First-principles data

Formula  Case  Method  Interatomic distance between B and the closest of the oxygen atoms neighboring it or its unrelaxed position [Å]  Boron–oxygen separation (2nd–3rd closest O atoms neighbouring B or its initial position) [Å]  Interatomic distance between B and the closest of the zinc atoms neighboring it or its unrelaxed position [Å]  Distance r(B–Zn) to the 2nd nearest of the Zn atoms adjacent to B or to its site before relaxation [Å]  B–Zn distance for the 3rd nearest Zn atom among the neighbors of B and of its initial site [Å]
wurtzite zinc oxide  point defect Bᵢ, in the q = +3 charge state  hybrid DFT (HSE06)  1.38  1.39  2.27  2.49  2.62